Calculated properties

clean (0001) facet of Ru, RuO4 adsorbed on a full inhibitor layer of 1,3-dimethylimidazol-2-ylidene (bound by IMe → C5H7N2* + ½ H2; 3.8 per nm²), slab cell with a surface area of 1.57 nm²; rev-vdW-DF2//r²SCAN+rVV10 (remark: not checked against measurements; the adsorbed precursor is ionized, so this holds only at about one per cell); molecular adsorption energy, E(surface + molecule) − E(surface) − E(molecule): -1.89 eV
reaction HBr* + O* → OH* + Br* on Si-terminated hexagonal MoSi2(10-11); rev-vdW-DF2; dTS(Br-H), breaking bond: 1.69 Å; forming H-O bond distance at the TS: 1.25 Å; ν_imag of the transition state (magnitude, slab frozen): 690 cm-1; total net Bader charge of the adsorbed species in the TS geometry: -1.57 e; E_ZPE(TS) − E_ZPE(IS): -0.04 eV
the reaction Mo(CO)(NO)* → Mo(CO)* + NO* on Mo(321); rev-vdW-DF2; dTS(Mo-N), breaking bond: 2.68 Å; ν_imag of the transition state (magnitude, slab frozen): 167 cm-1; total net Bader charge of the adsorbed species in the TS geometry: -2.18 e; E_ZPE(TS) − E_ZPE(IS): -0.03 eV
O₂ on the α-cristobalite SiO₂(101) facet with 4.9 F atoms per nm², molecularly adsorbed at 0.61 per nm²; ωB97M-V//r²SCAN+rVV10 (remark: not checked against measurements); adsorption energy, defined as E(adsorbate/surface) − E(surface) − E(free adsorbate): -0.13 eV
noncentrosymmetric orthorhombic Pca2₁ polymorph of ZrO₂, (111)-oriented film, +3% biaxial strain; r²SCAN+rVV10 (remark: not checked against measurements); mean static dielectric constant at fixed strain: 30.5; static dielectric constant normal to the film at fixed strain: 29.7; mean optical dielectric constant: 5.03; static relative permittivity εr along the long axis a at constant strain: 22.3; static relative permittivity εr along the b axis at constant strain: 32.7; εc at fixed strain (static, polar axis): 36.6
electron-attachment-induced cleavage of vapor-phase MnBr(CO)₄ into neutral Mn(CO)₄ and the atomic bromine anion; ωB97M-V//ωB97X-D3(BJ) (remark: not checked against measurements; a ground state's spin is unsure); thermodynamic energy threshold E_thr at 0 K: 0.22 eV
F-bearing a-HfO₂ + 5.0 HF(ads)/nm² in a rearranged geometry, A = 1.20 nm² per surface cell; r²SCAN+rVV10 (remark: a rebuilt layer, which a real surface needn't reach; one patch of a glass that a learned potential made); Q_Bader (mean, before modification) of surface Hf that ends up bonded to 1 added F: 2.68 e; mean atoms-in-molecules (AIM) Bader charge after the modification for surface Hf having 1 added F in its coordination shell: 2.75 e; average intact back-bond distance to F and O prior to modification, for surface Hf subsequently coordinated by 1 added F: 2.082 Å; average length of intact back bonds to F and O after modification, for surface Hf bonded to 1 added F: 2.110 Å
H-covered 4H-SiC(0001) with bilayer steps, reaction H* + H* → H2(g) (recombinative desorption) at an atom of a step's edge and the lower terrace's nearest (C-H and Si-H), 2.62 nm² cell; RPBE//r²SCAN+rVV10 (remark: not checked against measurements); net reaction energy to the desorbed, separated products: 3.33 eV; reaction energy to the adsorbed products, before desorption: 3.35 eV; desorption energy of the gaseous product: -0.02 eV
gas-phase dissociative ionization e⁻ + SiMe2(NEtMe) → SiMe2⁺ + NEtMe + 2 e⁻; CCSD(T)//ωB97X-D3(BJ) (remark: not checked against measurements); thermodynamic energy threshold E_thr at 0 K: 10.74 eV
fluorinated rutile SnO₂ (110) facet with 9.3 × 10¹⁴ F atoms/cm², reaction Sn* + 4 F* + 3 SiH4(g) → Sn vacancy + SnH3F(g) + 3 SiH3F(g) at a top Sn atom (originally bonded to 5 O and 1 F), A = 1.29 nm² per surface cell; HSE06-D3(BJ)//r²SCAN+rVV10 (remark: r2SCAN+rVV10 missed its lab check on which materials etch; sensitive to the slab's thickness); ΔE_overall per atom removed: 3.26 eV
diamond cubic Si (Fd3̄m, no. 227), interstitial Mn atom (Mnᵢ), charge 0, spin 3/2, about C3v symmetry, nucleus: Mn with 10 Si at 2.42 to 2.79 Å, part of the defect and with the most spin; r²SCAN on HSE06 geometries (remark: not checked against measurements); manganese-55 quadrupolar coupling constant: 21.1 MHz
diamond-cubic Ge Σ3 (551̄)/(117)[11̄0] ATGB; HSE06 (remark: not checked against measurements; may not be converged; may depend on the cell's size); W_sep: 1.93 J/m^2
a-InGaZnO (In:Ga:Zn = 3:1:1), O atom (bonded to 1 In, 1 Ga and 2 Zn; 3.54 Å from the defect) at interstitial H (charge -1; as a hydroxyl; nearest metals Ga at 2.5 Å, In at 2.7 Å, In at 3.0 Å, In at 3.0 Å and In at 3.3 Å); r2SCAN (remark: such values missed their lab check; a learned potential made the glass; it may ionize in a larger cell; metals trap two of the electrons, and in HSE06 such forms are almost never as stable as charge +1; includes a lasting rearrangement of the glass); ¹⁷O C_Q: -1.56 MHz; ηQ: 0.87
a shorted capacitor of wurtzite ZnO (0001) between N-ended TaN(111) electrodes, 8 cation planes thick, rock-salt TaN strained to fit the film, abrupt single-domain model, planes counted from the interface that the polarization points away from; r²SCAN+rVV10 (remark: not checked against measurements; an electrode reconstructed); layer-resolved density of states at EF for cation layer 7: 0.0048 per eV per cation; layer-resolved density of states at EF for cation layer 8: 0.041 per eV per cation
gaseous BMe3(OH2), name: aquatrimethylboron; CCSD(T)//ωB97X-D3(BJ) (remark: not checked against measurements; the ion is at best metastable); VDE (anion optimizes to a loose complex of fragments): 3.50 eV
hydrogenated amorphous silicon carbonitride (SiCN:H) with 21% H (modelled as Si46N32C26H28), one H2O molecule, at one cell's lowest site, centred 1.9 Å from the nearest atom of the undisturbed glass, closest contact H to H 1.59 Å, at rest; r²SCAN+rVV10 (remark: the glass is a bond-switching model; for the intact gas, which may also react with the glass); guest harm. vib. freq. (7th highest, glass fixed): 180 cm-1; guest harm. vib. freq. (8th highest, glass fixed): 150 cm-1; guest harm. vib. freq. (9th highest, glass fixed): 110 cm-1